Simulation summary

CaZr(AsO4)2 in C2/m, No. 12; DFT (r2SCAN); electrons per atom (filled shells, Zr 4d): 1.7; band centre from the valence band top (filled shells, Zr 4d): -3.83 eV; electrons per atom (filled shells, As 4s): 0.5; band centre from the valence band top (filled shells, As 4s): -8.47 eV; electrons per atom (filled shells, As 4p): 1.2; band centre from the valence band top (filled shells, As 4p): -4.81 eV
Zr2MoIn in P4/mmm, No. 123; DFT (r2SCAN); electrons per atom (filled shells, In 5p): 2.4; band centre from the Fermi level (filled shells, In 5p): -2.35 eV
La2MgTiO6 in P21/c; DFT (r2SCAN); electrons per atom (filled shells, O 2p): 4.9; band centre from the valence band top (filled shells, O 2p): -1.78 eV
BaCu5Ga7 in Imm2, No. 44; DFT (r2SCAN); electrons per atom (filled shells, Ga 4p): 2.3; band centre from the Fermi level (filled shells, Ga 4p): -3.92 eV
Cu2HfTeSeS in C2/m; DFT (r2SCAN); electrons per atom (filled shells, Cu 3d): 9.7; band centre from the valence band top (filled shells, Cu 3d): -2.92 eV; electrons per atom (filled shells, Hf 5d): 2.9; electrons per atom (filled shells, Te 5s): 1.7; band centre from the valence band top (filled shells, Te 5s): -12.18 eV; electrons per atom (filled shells, Te 5p): 4.6
Sc6CoAl2 in P-62m, No. 189; DFT (r2SCAN); electrons per atom (filled shells, Sc 3d): 1.8; band centre from the Fermi level (filled shells, Sc 3d): -1.24 eV; electrons per atom (filled shells, Co 3d): 7.9; band centre from the Fermi level (filled shells, Co 3d): -1.83 eV; electrons per atom (filled shells, Al 3p): 2.7; band centre from the Fermi level (filled shells, Al 3p): -1.76 eV
SrNi2Ge in P6_3/mmc, No. 194; DFT (r2SCAN); electrons per atom (filled shells, Ni 3d): 9.0; band centre from the Fermi level (filled shells, Ni 3d): -1.86 eV; electrons per atom (filled shells, Ge 4s): 1.5; band centre from the Fermi level (filled shells, Ge 4s): -9.42 eV; electrons per atom (filled shells, Ge 4p): 3.6; band centre from the Fermi level (filled shells, Ge 4p): -3.45 eV
NaHoCl4 in P2/c, No. 13; r2SCAN+rVV10; electrons per atom (filled shells, Ho 5d): 1.6; electrons per atom (filled shells, Cl 3p): 5.5; band centre from the valence band top (filled shells, Cl 3p): -1.29 eV
YNi4Ge in Cmmm, No. 65; DFT (r2SCAN); electrons per atom (filled shells, Y 4d): 2.2; band centre from the Fermi level (filled shells, Y 4d): -2.85 eV; electrons per atom (filled shells, Ni 3d): 8.9; band centre from the Fermi level (filled shells, Ni 3d): -1.96 eV; electrons per atom (filled shells, Ge 4s): 1.4; band centre from the Fermi level (filled shells, Ge 4s): -9.94 eV
La10Si8O3 in P6/mmm, No. 191; DFT (r2SCAN); electrons per atom (filled shells, La 5d): 1.9; band centre from the Fermi level (filled shells, La 5d): -2.63 eV; electrons per atom (filled shells, La 4f): 0.2; band centre from the Fermi level (filled shells, La 4f): -2.27 eV; electrons per atom (filled shells, Si 3p): 2.9; band centre from the Fermi level (filled shells, Si 3p): -2.52 eV
Mn13Fe2 in P-1, No. 2; DFT (r2SCAN); electrons per atom (filled shells, Mn 3d): 5.6; band centre from the Fermi level (filled shells, Mn 3d): -3.36 eV; electrons per atom (filled shells, Fe 3d): 6.8; band centre from the Fermi level (filled shells, Fe 3d): -2.47 eV
Ba2MgB6O12 in R-3, No. 148; DFT (r2SCAN); electrons per atom (filled shells, Ba 5p): 5.9; band centre from the valence band top (filled shells, Ba 5p): -10.06 eV; electrons per atom (filled shells, B 2p): 1.1; band centre from the valence band top (filled shells, B 2p): -4.84 eV; electrons per atom (filled shells, O 2p): 5.0; band centre from the valence band top (filled shells, O 2p): -2.75 eV
La5Ga2Ge5 in C2/m, No. 12; DFT (r2SCAN); electrons per atom (filled shells, La 5d): 2.1; band centre from the Fermi level (filled shells, La 5d): -2.02 eV; electrons per atom (filled shells, La 4f): 0.1; band centre from the Fermi level (filled shells, La 4f): -1.38 eV; electrons per atom (filled shells, Ga 4s): 1.0; band centre from the Fermi level (filled shells, Ga 4s): -6.88 eV
VCoRhZn in P4mm; DFT (r2SCAN); electrons per atom (filled shells, V 3d): 3.9; band centre from the Fermi level (filled shells, V 3d): -2.56 eV; electrons per atom (filled shells, Co 3d): 7.8; band centre from the Fermi level (filled shells, Co 3d): -2.51 eV; electrons per atom (filled shells, Rh 4d): 8.4; band centre from the Fermi level (filled shells, Rh 4d): -3.21 eV
AgAu6Sn2 in C2/m, No. 12; DFT (r2SCAN); electrons per atom (filled shells, Ag 4d): 9.8; band centre from the Fermi level (filled shells, Ag 4d): -4.89 eV; electrons per atom (filled shells, Au 5d): 9.7; band centre from the Fermi level (filled shells, Au 5d): -4.51 eV; electrons per atom (filled shells, Sn 5s): 1.8; band centre from the Fermi level (filled shells, Sn 5s): -7.10 eV
Ba3Sr5Cu6Co2O24 in Cm, No. 8; DFT (r2SCAN); electrons per atom (filled shells, O 2p): 5.0; band centre from the Fermi level (filled shells, O 2p): -2.29 eV
Mg3Cu4Ge2 in P-62m; DFT (r2SCAN); electrons per atom (filled shells, Cu 3d): 9.8; band centre from the Fermi level (filled shells, Cu 3d): -3.16 eV; electrons per atom (filled shells, Ge 4s): 1.7; band centre from the Fermi level (filled shells, Ge 4s): -8.69 eV; electrons per atom (filled shells, Ge 4p): 3.9; band centre from the Fermi level (filled shells, Ge 4p): -3.00 eV
TiTeO3F2 in P21/m; r2SCAN+rVV10; electrons per atom (filled shells, Ti 3d): 1.9; band centre from the valence band top (filled shells, Ti 3d): -3.58 eV; electrons per atom (filled shells, Te 5s): 1.4; band centre from the valence band top (filled shells, Te 5s): -7.31 eV; electrons per atom (filled shells, Te 5p): 1.8; band centre from the valence band top (filled shells, Te 5p): -3.98 eV
Ba8Ge2P in C2/m, No. 12; DFT (r2SCAN); electrons per atom (filled shells, Ba 5p): 6.0; band centre from the Fermi level (filled shells, Ba 5p): -14.45 eV; electrons per atom (filled shells, Ge 4s): 1.8; band centre from the Fermi level (filled shells, Ge 4s): -7.37 eV; electrons per atom (filled shells, Ge 4p): 4.3; band centre from the Fermi level (filled shells, Ge 4p): -1.20 eV
Ba6IrAg2 in P21/c; DFT (r2SCAN); electrons per atom (filled shells, Ba 5p): 6.0; band centre from the Fermi level (filled shells, Ba 5p): -14.36 eV; electrons per atom (filled shells, Ir 5d): 8.9; band centre from the Fermi level (filled shells, Ir 5d): -2.14 eV; electrons per atom (filled shells, Ag 4d): 9.9; band centre from the Fermi level (filled shells, Ag 4d): -4.84 eV
NaLa(SO4)2·H2O in P3_121, No. 152; DFT (r2SCAN); electrons per atom (filled shells, La 5d): 1.1; band centre from the valence band top (filled shells, La 5d): -3.64 eV; electrons per atom (filled shells, La 4f): 0.2; band centre from the valence band top (filled shells, La 4f): -2.22 eV; electrons per atom (filled shells, H 1s): 0.3; band centre from the valence band top (filled shells, H 1s): -6.41 eV
Hf2TiNi9 in P4/mmm, No. 123; DFT (r2SCAN); electrons per atom (filled shells, Hf 5d): 3.3; band centre from the Fermi level (filled shells, Hf 5d): -4.01 eV; electrons per atom (filled shells, Ti 3d): 2.9; band centre from the Fermi level (filled shells, Ti 3d): -3.45 eV; electrons per atom (filled shells, Ni 3d): 8.8; band centre from the Fermi level (filled shells, Ni 3d): -2.81 eV
YBi2O4Se in P4/mmm; DFT (r2SCAN); electrons per atom (filled shells, O 2p): 5.0; band centre from the Fermi level (filled shells, O 2p): -2.70 eV; electrons per atom (filled shells, Se 4p): 4.6; band centre from the Fermi level (filled shells, Se 4p): -1.11 eV
Ta10Ge6B in P-31m, No. 162; DFT (r2SCAN); electrons per atom (filled shells, Ta 5d): 4.1; band centre from the Fermi level (filled shells, Ta 5d): -3.05 eV; electrons per atom (filled shells, Ge 4s): 1.2; band centre from the Fermi level (filled shells, Ge 4s): -10.25 eV; electrons per atom (filled shells, Ge 4p): 2.9; band centre from the Fermi level (filled shells, Ge 4p): -4.40 eV
PaPdCu4 in F-43m, No. 216; DFT (r2SCAN); electrons per atom (filled shells, Cu 3d): 9.7; band centre from the Fermi level (filled shells, Cu 3d): -3.42 eV
K2ZrNb6Cl18 in R-3; DFT (r2SCAN); electrons per atom (filled shells, K 3p): 6.0; band centre from the valence band top (filled shells, K 3p): -15.50 eV; electrons per atom (filled shells, Zr 4d): 2.3; band centre from the valence band top (filled shells, Zr 4d): -3.88 eV; electrons per atom (filled shells, Nb 4d): 3.7; band centre from the valence band top (filled shells, Nb 4d): -3.81 eV
MnSn2TeO8 in Cmmm, No. 65; r2SCAN+U; electrons per atom (filled shells, Te 5s): 0.7; band centre from the Fermi level (filled shells, Te 5s): -12.20 eV; electrons per atom (filled shells, Te 5p): 1.3; band centre from the Fermi level (filled shells, Te 5p): -8.06 eV; electrons per atom (filled shells, O 2p): 5.0; band centre from the Fermi level (filled shells, O 2p): -4.79 eV
CuC3N3H4Cl in P-1, No. 2; r2SCAN+rVV10; electrons per atom (filled shells, Cu 3d): 9.7; band centre from the valence band top (filled shells, Cu 3d): -0.75 eV; electrons per atom (filled shells, C 2p): 2.3; band centre from the valence band top (filled shells, C 2p): -7.06 eV; electrons per atom (filled shells, N 2p): 2.8; band centre from the valence band top (filled shells, N 2p): -6.19 eV
Th2AlH4 in I4/mcm; DFT (r2SCAN); electrons per atom (filled shells, Th 6d): 2.6; band centre from the Fermi level (filled shells, Th 6d): -3.56 eV; electrons per atom (filled shells, Th 5f): 0.6; band centre from the Fermi level (filled shells, Th 5f): -2.12 eV; electrons per atom (filled shells, Al 3p): 2.0; band centre from the Fermi level (filled shells, Al 3p): -1.62 eV
Cr2VTe6 in C2/m, No. 12; r2SCAN+rVV10; electrons per atom (filled shells, Cr 3d): 5.0; band centre from the Fermi level (filled shells, Cr 3d): -1.96 eV; electrons per atom (filled shells, V 3d): 3.8; band centre from the Fermi level (filled shells, V 3d): -1.81 eV; electrons per atom (filled shells, Te 5s): 1.8; band centre from the Fermi level (filled shells, Te 5s): -11.02 eV
Rb2MoSe3 in C2/m, No. 12; r2SCAN+rVV10; electrons per atom (filled shells, Rb 4p): 6.0; band centre from the valence band top (filled shells, Rb 4p): -11.80 eV; electrons per atom (filled shells, Mo 4d): 5.1; band centre from the valence band top (filled shells, Mo 4d): -3.32 eV; electrons per atom (filled shells, Se 4p): 4.7; band centre from the valence band top (filled shells, Se 4p): -3.12 eV
La5AuAl19 in I4mm; DFT (r2SCAN); electrons per atom (filled shells, Al 3p): 2.1; band centre from the Fermi level (filled shells, Al 3p): -3.44 eV